Simulation summary

Ti2CN (P4/mmm); r²SCAN; cell volume per atom 9.8 Å3/atom
CrOCl, Fe-for-Cr substitution in a sheet, 1-in-8 replacement; GGA-PBEsol (remark: doubtful: the moment doesn't fit the electron count, so bands are partly filled on this k-mesh); total magnetic moment per cell 25.17 μ_B; maximum site-projected spin moment 3.511 μ_B
SrHfSe6, sheet; GGA-PBEsol (remark: doubtful); DOS near EF (about ±0.4 eV) 0.331 states/eV per atom
wurtzite BeO (P6_3mc), (11-20) facet, thickness t = 5.4 Å; MACE-MPA-0 (machine-learned potential); specific surface energy 1.49 J/m^2
Co3Ag (Pmmn); PET-OMat-S (machine-learned potential); ΔEf 0.31 eV per atom
MgPbO2 (P4mm), sheet, 1 layer; LDA (remark: doubtful: it includes the strain energy of another functional's geometry); ΔEf -1.91 eV per atom
Sc2Ge2Se5 (P-3m1), sheet, number of layers: 1; rev-vdW-DF2; electron affinity χ 5.08 eV
SnPb3Se2Te2 (I4/mmm); SevenNet-l3i5 (machine-learned potential); largest normal-mode wavenumber at the simulation cell's Brillouin-zone center 107.5 cm⁻¹